Simulation summary

With DFT (r2SCAN), we obtain for an In atom (bonded to 6 O; 3.31 Å from the defect) at an O vacancy (charge +2; the missing O was bonded to 3 In; nearest metals In at 2.1 Å, In at 2.3 Å, In at 2.4 Å, In at 3.0 Å and In at 3.2 Å) in amorphous oxide with a metal composition of In:Ga:Zn = 5:1:6 (remark: such values missed their lab check, which had only other elements; a learned potential made the glass) a quadrupole coupling C_Q of ¹¹⁵In of 171 MHz and a field-gradient asymmetry η of 0.35.

With DFT-PBEsol, we obtain for N diffusion along the Σ3 (111)[1-10] symmetric tilt grain boundary in fcc Ir (remark: the same calculation in r2SCAN missed its lab check) an energy of the substitutional N above the most stable state of N there of 0.84 eV and an energy of the interstitial N above the most stable state of N there of 0.00 eV.

With DD-r2SCAN, we obtain for the Ni-In pair (Ni_i–In_Si) in Si (silicon) (μ_tot(q = 0) = 1 μB, μ_tot(q = -1) = 0 μB, q = 0 in a metastable atomic configuration) (remark: depends on the cell's size) a transition level above valence band (0/-1) of 0.22 eV and a transition level below conduction band (0/-1) of 0.93 eV.

With DFT (r2SCAN), we obtain for rock salt ZnO with Li on 25% of the cation sites and Al on 25% of the cation sites (stress-free, one quasi-random Zn24Li12Al12O48 cell) (remark: the same calculation in r2SCAN+rVV10 missed its lab check) an energy relative to the wurtzite phase of 15.7 meV per formula unit.

With HSE06-D3//r2SCAN+rVV10, we obtain for adsorbed MoO2Cl2 on a GaN(0001) surface with H on 75% of the top Ga atoms (coverage 0.95 per nm², reacted: MoO2HCl2 (with H from the surface, on Ga and H)) (remark: not checked against measurements; the slab has an unscreened polarization field; other products may be lower) a reactive adsorption energy from the gas (negative if exothermic) of -2.72 eV.

With PBE0-D3(BJ)/SMD//B3LYP-D4, we obtain for Si–Cl bond scission by OH⁻(aq) in the Si(SiH3)3–Cl cluster representing a halogen-etched Si surface (1 M etchant, +3 explicit H2O, direct reaction, no adduct formed) (remark: this method missed its lab check) a Gibbs energy barrier at 25 °C (largest rise from the reactants or any minimum reached first) of 38.6 kJ/mol and a log10 of the Eyring rate per bond in s⁻¹ (25 °C, 1 mol/L of etchant) of 6.0.

With r2SCAN+rVV10 on r2SCAN geometries, we obtain for one impact of a neutral 50 eV Ar atom on amorphous SiO2 surface with a free OH density of 1.4 nm⁻² (incident at 55° from the normal, on a line that passes 1.36 Å from O 3.6 Å below the top and 1.60 Å from O 4.2 Å below the top, slab at 0 K, at the moment of the greatest force on the projectile) (remark: not checked against measurements; one trajectory, not a mean; a learned potential made the glass) a potential energy (relative to the slab at rest and the projectile far away) of 20.45 eV.

With r2SCAN ΔSCF on r2SCAN+rVV10 geometries, we obtain for a C atom (in CH3; bonded to 3 H, and to Si of the surface) of reacted SiMe3(NHSiMe3) (split into C5H16NSi2 (on N and Si) and CH3 (on Si)) on pristine (0001) facet of β-phase Si3N4 (coverage = 0.67/nm2) (remark: not checked against measurements; the surface is metastable, as it has a lower form; other products may be lower) a core-level C 1s binding-energy shift (relative to C bonded to 3 H and Si in gaseous SiMe3(NHSiMe3)) of -0.57 eV, an initial-state part of the C 1s shift (relative to C bonded to 3 H and Si in gaseous SiMe3(NHSiMe3)) of 0.71 eV and a final-state (screening) part of the C 1s shift (relative to C bonded to 3 H and Si in gaseous SiMe3(NHSiMe3)) of -1.28 eV.

With HSE06 ΔSCF on r2SCAN+rVV10 geometries, we obtain for a surface Hf atom (bonded to 5 O and F, and to Cl of the adsorbate; 3.3 Å below the adsorbate-free surface's top heavy atom) beside intact adsorbed BCl3 on am-HfO2 with a surface F concentration of 6.7 at./nm² (coverage = 0.84/nm2) (remark: its lab check passed, but had no case like this; one small patch, and a learned potential made the glass; the surface is metastable, as it has a lower form; less sure for a transition metal in a compound) a core-level Hf 4f7/2 binding-energy shift (relative to the substrate's own line) of 0.87 eV.

Calculations on an O atom (bonded to 3 Ga; 3.36 Å from the defect) at interstitial H (charge -1; as a hydroxyl; nearest metals Ga at 2.4 Å, Ga at 2.5 Å, Ga at 2.7 Å, Ga at 2.8 Å and In at 3.2 Å) in amorphous In-Ga-O with In:Ga = 1:2 with LAK on r2SCAN geometries (remark: such values missed their lab check; a learned potential made the glass; it may ionize in a larger cell; metals trap two of the electrons, and in HSE06 such forms are almost never as stable as charge +1) yield a quadrupole coupling C_Q of ¹⁷O of 4.57 MHz.

With r2SCAN+rVV10, we obtain for SnS-structured monolayer SnTe (at +4% biaxial strain, in a form that is relaxed from a start with the two planes slid opposite ways, and the metals close together between the chalcogens, on the polar form's lattice) (remark: not checked against measurements) an energy relative to the polar form of 159.26 meV per 4-atom cell.

With DFT (r2SCAN), we obtain for a Zn atom (bonded to 4 O; 2.43 Å from the defect) at an O vacancy holding one H (charge +1; as H on metal; the missing O was bonded to 1 Ga and 3 Zn; nearest metals Zn at 1.9 Å, Zn at 1.9 Å, Ga at 2.0 Å, Zn at 2.4 Å and Zn at 3.7 Å) in amorphous Ga-Zn oxide (Ga:Zn = 1:1) (remark: not checked against measurements; a learned potential made the glass; without the cell's charged background, about 0.2 eV higher per unit of positive charge; with the core hole its sign may differ) an initial-state Zn 1s binding-energy shift (relative to its element's mean in the defect-free film) of 0.93 eV and an initial-state Zn 1s binding-energy shift (relative to the same atom without the defect) of 0.80 eV.

With RPBE//r2SCAN+rVV10, we obtain for hexagonal La2O3(0001), originally bare, with an adsorbed HCl density of 11.6 nm⁻² (1.20 nm² supercell) (remark: a rebuilt layer, which a real surface needn't reach) a shift of the vacuum level from the unmodified surface (against the potential deep in the slab) of 1.34 eV.

Calculations on an added argon atom in amorphous Ti37Al27C36 (averaged over cells, tunneling neglected) with r2SCAN + harmonic transition-state theory (remark: not checked against measurements; a site's energy may be too low, if the glass itself settled; a saddle's energy may be too low, if the glass itself settled; a most stable site has a host atom moved to another place, and a lower one may have been missed; an unconverged hop may be higher; mostly host atoms move at a saddle, so the prefactor is poor; leaves out a cell with no converged saddle; for H in metallic glasses such barriers are mostly above the measured ones; a learned potential made the glass; may be off by several orders of magnitude) yield a log10 of the diffusivity in m²/s (25 °C) of -59.9, a log10 of the diffusivity in m²/s (100 °C) of -49.3 and a log10 of the diffusivity in m²/s (400 °C) of -30.5.

Calculations on an ordered monolayer of the silanetriol C4H12O3Si (O-H* + R-Si(OH)3 → O-Si(OH)2R* + H2O, R = butyl) on hydroxylated (-111) surface of monoclinic ZrO2, with 4.5 bridging OH per square nanometre with optB88-vdW on rev-vdW-DF2 geometries (remark: not checked against measurements; the silanes aren't cross-linked; a small difference, which magnifies errors; at one density or more, includes a rearrangement of the surface; at one density or more, protons moved, so the layer isn't quite the equation's product) yield a reaction energy per added molecule (on going from 2.25 to 4.51 per nm², negative if favourable) of -1.1 eV.

With rev-vdW-DF2 on r2SCAN+rVV10 geometries, we obtain for the reaction Si-O + HCl → Si-Cl + H-O of one molecule with one Si-O bond in SiOCN (amorphous, 11 at% H, model formula Si40O40N18C10H14) (lowest-lying among such bonds considered) (remark: the same calculation in r2SCAN+rVV10 missed its lab check on reaction energies; the glass is a bond-switching model) a reaction energy (from the free gas and the empty glass, negative if favourable) of -0.31 eV.

Calculations on conversion of the ring species cyclo[CCCH2CHCHCHCHCH]* to cyclo[CCCH2CHCCHCHCH]* with release of H* onto Rh(100) with optB88-vdW//rev-vdW-DF2 (remark: the same calculation in rev-vdW-DF2 missed its lab check) yield an activation barrier from the adsorbed reactant of 0.61 eV.

Calculations on a H interstitial defect next to a vanadium dopant on a Si site in 4H-silicon carbide (4H polytype, charge -2, spin 1, on the quasi-cubic site of Si, about Cs symmetry, nucleus: Si with 4 C at 1.82 to 1.91 Å, 3.08 Å from the atom with the most spin, mean of 2 alike) with hybrid DFT (HSE06) yield a net spin on the atom (in its Voronoi cell) of 0.005 electrons, a net s spin on the atom (in its PAW sphere) of 0.003 electrons and a net p spin on the atom (in its PAW sphere) of 0.003 electrons.

With DFT-PBEsol, we obtain for Pbca HfO2 with 6.25% Sr on the cation sublattice, charge-compensating vacancies on 3.12% of O sites and plane-by-plane dopant filling of adjacent cation planes perpendicular to the polar phase's c axis (Hf30Sr2O62 supercell, zero stress) (remark: not checked against measurements) a shortest edge of the pseudocubic cell of 5.014 Å, a middle edge of the pseudocubic cell of 5.097 Å and a longest edge of the pseudocubic cell of 5.233 Å.

With r2SCAN-D4//ωB97X-D3(BJ), we obtain for the gas-phase dissociative ionization e⁻ + S(OEt)2 → S(OEt) + OEt⁺ (rearranged) + 2 e⁻ (remark: not checked against measurements) a thermochemical threshold energy at 0 K of 8.91 eV.

Calculations on (0001) cleavage through a layer of substitutional Ge on Ru sites in Ru (ruthenium metal) (P63/mmc) (Ge coverage 3.95 atoms nm⁻² or 1 per 4 primitive 1×1 cells, no net cell charge, cleavage through a 2.13 Å interlayer gap) with PBEsol on rescaled r2SCAN geometries (remark: not checked against measurements; may be of another magnetic state) yield a relaxed work of separation (both faces together) of 5.12 J/m².

Calculations on (Ba, W) co-doped monoclinic Hf0.5Zr0.5O2 (P21/c) with 6.25% Ba and 6.25% W on the cation sites (cell and ions relaxed to zero stress, single Hf14Zr14Ba2W2O64 SQS cell) with DFT (LDA) (remark: not checked against measurements) yield an energy relative to the polar Pca21 phase of -15.0 meV per formula unit.

With DFT (r2SCAN), we obtain for (111) cleavage of ZnSe (zinc(II) selenide) (F-43m) (interlayer spacing 2.45 Å at the cut, Zn termination on one face and Se on the other) (remark: on a k-mesh that may miss the band edges) a calculated band gap (at a rigid opening of 0.15 Å) of 1.75 eV, a calculated band gap (at a rigid opening of 0.3 Å) of 1.56 eV, a calculated band gap (at a rigid opening of 0.45 Å) of 1.30 eV, a calculated band gap (at a rigid opening of 0.6 Å) of 1.02 eV, a calculated band gap (at a rigid opening of 0.8 Å) of 0.64 eV and a calculated band gap (at a rigid opening of 1.05 Å) of 0.19 eV.

Calculations on the etch step *Zn + *OH + HCl(g) + H2O(g) → *Zn-Cl + H2O(g) + H2O(g) (HCl turning OH into H2O, with H2O as the proton's relay, with its Cl going to Zn) on amorphous InGaZnO4 with 6.9 OH per nm² (1.16 nm² cell) with r2SCAN+rVV10 (remark: one patch of a glass that a learned potential made; the surface is metastable, as it has a lower form) yield a length of the new Zn-Cl bond in the product of 2.36 Å.